LAK on r²SCAN geometries run on Si3Ge (P-4m2) with a substitutional Zn concentration of 7.5×10²⁰/cm³ (6.25% of Ge lattice sites), ordered alloy, periodic array of neutral dopants, at the undoped r2SCAN lattice, no spin-orbit coupling (remark: not checked against measurements; the band is ill-defined at some k-points; the mass is rough, as the band is strongly mixed) finished: v_doped/v_undoped (band velocity at the Fermi surface, supercell folding corrected) = 0.91
TASK on r²SCAN geometries run on P63mc phase of AlN incorporating 1.3×10²¹ Tl atoms per cm³ in place of 2.78% of its Al atoms, periodic array of neutral dopants, at the undoped r2SCAN lattice, no spin-orbit coupling (remark: not checked against measurements) finished: v_doped/v_undoped (conduction band velocity, supercell folding corrected, at the filling level for one electron per dopant) = 0.93, Bloch character of the unfolded conduction band at the filling level for one electron per dopant atom = 85 %, fraction of conduction-band weight on thallium at the level one electron per dopant would fill to = 6.2 %, projected weight of the undoped conduction band on the atom to be replaced, at the level one electron per dopant would reach = 1.8 %
TASK on r²SCAN geometries run on ZnSe (F-43m) with Li on 6.25% of the Zn sites (1.4×10²¹ cm⁻³), periodic array of neutral dopants, at the undoped r2SCAN lattice, no spin-orbit coupling (remark: not checked against measurements) finished: v_doped/v_undoped (band velocity at the Fermi surface, supercell folding corrected) = 0.93, band-unfolding weight on the Fermi surface = 92 %, Li character of the band at the Fermi surface = 0.7 %, fraction of the band on the replaced host atom prior to doping, at the Fermi surface = 1.5 %
DFT-r2SCAN run on Sb-substituted InP (F-43m, P-site dopant fraction 6.25%, dopant concentration 1.2×10²¹ cm⁻³), periodic array of neutral dopants, at the undoped r2SCAN+rVV10 lattice, no spin-orbit coupling (remark: not checked against measurements) finished: v_doped/v_undoped (conduction band velocity, supercell folding corrected, at the filling level for one electron per dopant) = 1.01, Bloch character of the unfolded conduction band at the filling level for one electron per dopant atom = 90 %, fraction of conduction-band weight on antimony at the level one electron per dopant would fill to = 1.4 %, projected weight of the undoped conduction band on the atom to be replaced, at the level one electron per dopant would reach = 2.6 %